formula, symmetry, case, lab value, theory, remark, result
AlN, P63mc, "periodically ordered alloy containing 1 Y_Al per 6 Al lattice sites, wurtzite-type, uncharged Al5YN6 cell in space group P31m, [0001] tensile loading with all other stresses relaxed to zero", -, r2SCAN, -, "bond distance r_Al–N (bond with the largest elongation, ε_tensile = 12.5%) 2.149 Å; bond distance r_Al–N (bond with the largest elongation, ε_tensile = 14.3%) 2.258 Å; bond distance r_Al–N (bond with the largest elongation, ε_tensile = 15%) 2.307 Å; bond distance r_Al–N (bond with the largest elongation, ε_tensile = 15.6%) 2.358 Å; bond distance r_Al–N (bond with the largest elongation, ε_tensile = 16.2%) 2.464 Å"
polar orthorhombic (Pca21) Hf0.5Zr0.5O2 with Ge on 6.25% of the cation sites and Ti on 6.25% of the cation sites, -, "stress-free, one quasi-random Hf14Zr14Ge2Ti2O64 cell, single domain, axis 1 the long one and 3 along the polarization as counted from fluorite", -, r2SCAN+rVV10, not checked against measurements, stiffness matrix element C11 270 GPa; stiffness matrix element C22 377 GPa; stiffness matrix element C33 382 GPa; stiffness matrix element C23 126 GPa; stiffness matrix element C13 74 GPa; stiffness matrix element C12 102 GPa
MoCl4, P-31m, -, "MoCl4 (phase not stated): formation enthalpy -114.8 kcal/mol, or -0.9956 eV/atom (298 K)", optB88-vdW//rev-vdW-DF2, not checked against measurements; has imaginary modes; open d shells are described poorly without a U, E_f -1.1 eV/atom
N DB with three Ga back bonds near the Si3N4/GaN interfaces on the polar faces, -, "1.1 Å deep in GaN, interface 2, N-face (000-1) GaN/Si3N4", -, r2SCAN, one site in one model; shallow levels aren't counted, equilibrium trap charge state with the Fermi level at Ev of GaN 0.00 e; lowest-energy charge state with the Fermi level at the GaN CBM -1 e
InGaZnO4, P2/m, "Sn on In's site next to a vacancy of Ga, Ga and Zn ordered in rows, charge -1, spin 1/2, on the In site with 6 O at a mean 2.19 Å, about C1 symmetry, nucleus: In with 6 O at 2.13 to 2.31 Å, 4.82 Å from the atom with the most spin", -, HSE06, the isotropic part lacks core polarization, Fermi contact hyperfine parameter a of ¹¹⁵In -4.05 MHz; ¹¹⁵In anisotropic HF coupling A_aniso (A∥ = A_iso + 2A_aniso) 0.17 MHz
amorphous TiO2 surface with an OH density of 4.1 nm⁻², -, "reaction C6H6N* + H2 → aniline + H* at a full inhibitor layer of aniline (bound by aniline + OH* → C6H6N* + H2O; 2.7 per nm²), 1.46 nm² supercell, gas pressure 10 Pa", -, transition-state theory on rev-vdW-DF2//r2SCAN+rVV10, r2SCAN+rVV10 missed its lab check on layers' densities and losses; one patch of a glass that a learned potential made, "log10 of the net turnover frequency in s⁻¹ at 150 °C, neglecting competing reactions -10.6; log10 of the net turnover frequency in s⁻¹ at 250 °C, neglecting competing reactions -8.1; log10 of the net turnover frequency in s⁻¹ at 350 °C, neglecting competing reactions -6.4; log10 of the net turnover frequency in s⁻¹ at 450 °C, neglecting competing reactions -5.2"
"a-Si2N2O (NH2: 1.7 nm⁻², OH: 3.4 nm⁻², NH: 3.4 nm⁻²)", -, "reaction N-H* + PCl3 → N-PCl2* + HCl, 1.18 nm² supercell, gas pressure 10 Pa", -, transition-state theory on ωB97M-V//r2SCAN+rVV10, r2SCAN+rVV10 missed its lab check on sticking probabilities; its edge-sharing tetrahedra may be unusually reactive; one patch of a glass that a learned potential made; the adsorbed by-product has given its proton to another atom; the saddle covers only part of the step; the slab has a lower form, "log10 of the net turnover frequency in s⁻¹ at 150 °C, neglecting competing reactions -8.4; log10 of the net turnover frequency in s⁻¹ at 250 °C, neglecting competing reactions -7.0; log10 of the net turnover frequency in s⁻¹ at 350 °C, neglecting competing reactions -6.0; log10 of the net turnover frequency in s⁻¹ at 450 °C, neglecting competing reactions -5.3"
SiF2I2(ads) → SiF2I(ads) + I(ads) on Si-terminated Mo3Si(110), -, -, -, RPBE//rev-vdW-DF2, not checked against measurements, ΔrE for separately adsorbed species -0.71 eV
"polar orthorhombic (Pca21) HfO2 with Y on 3.12% of the cation sites, Sc on 3.12% of the cation sites and compensating vacancies on 1.56% of the O sites", -, "stress-free, one quasi-random Hf30YScO63 cell", -, PBEsol, not checked against measurements, Hill-averaged bulk modulus 215 GPa; shear modulus (Voigt–Reuss–Hill average) 105 GPa
Al3Cu2, P-3m1, "Cu self-interstitial (Cu_i), most favourable hollow-site position identified, excluding dumbbell configurations", -, RPBE + dilute-defect thermodynamics with r2SCAN vibrations, not checked against measurements, log10 of the equilibrium defect concentration per lattice site at 400 °C in the stoichiometric crystal -2.3; log₁₀ of the thermal-equilibrium defect concentration per lattice site at 400 °C for an 0.2 at.% Al excess -2.3; log₁₀ of the thermal-equilibrium defect concentration per lattice site at 400 °C for an 0.2 at.% Cu excess -2.3
ordered Ge0.25Si0.75, P-4m2, "Li dopant on a Si site (LiSi), ordered alloy, Wyckoff position 2g with 2 Si and 2 Ge neighbors at an average distance of 2.38 Å", -, HSE06, a charge may not be stable; this method missed its lab check, ε(1+/0) − Ev 0.10 eV; Ec − ε(1+/0) 0.83 eV; ε(0/1-) − Ev 0.61 eV; Ec − ε(0/1-) 0.32 eV; ε(1-/2-) − Ev 0.71 eV; Ec − ε(1-/2-) 0.21 eV
Ca/Zr co-substituted wurtzite GaN with cation-site fractions of 12.5% Ca and 12.5% Zr, -, "stress-free, one Ga36Ca6Zr6N48 SQS, homogeneous ferroelectric reversal along the path through the layered-hexagonal nonpolar reference", -, HSE06 on r2SCAN+rVV10 geometries, -, calculated energy band gap (at the transition state) 2.3 eV
polar orthorhombic HfO2, Pca21, Ti dopant on a Hf site (TiHf), -, DD-RSH-CAM, the carriers may be the host's own; a charge may not be stable; this method missed its lab check, q_max (stable charge states) 2 e
gas-phase reaction In(NMe2) → InH + MeN=CH2, -, -, -, PBE0-D3(BJ), not checked against measurements; the saddle lies below the separated products, single-step barrier height in enthalpy at 298 K 132.9 kJ mol⁻¹; one-step activation entropy at 298 K and 1 bar 11 J/(mol K)
Sc/Ta co-doped tetragonal HfO2 (P42/nmc) with 6.25% Sc and 6.25% Ta on the cation sites, -, "fully relaxed, single Hf28Sc2Ta2O64 SQS", -, HSE06 on r2SCAN+rVV10 geometries, not checked against measurements, "ΔE_HOMO relative to the polar Pca2_1 phase, aligned at the anions -0.14 eV; conduction band minimum relative to that of the polar Pca21 phase (aligned at the anions) 0.03 eV"
hcp Ru (20-21)[1-210] symmetrical tilt grain boundary containing Si, -, "on Ru sites, solute coverage 1.39 atoms/nm²", -, r2SCAN + Landauer transport, this method missed its lab check on pure metals' clean boundaries; may not be converged, "ΔγGB (specific resistance change from the clean GB) 0.057 fΩ m²; area-specific resistance 0.524 fΩ m²; ⟨R⟩, average electron reflection probability 44.0 %; Landauer conductance per unit cross-sectional area 0.8407 ×10¹⁵ S/m²"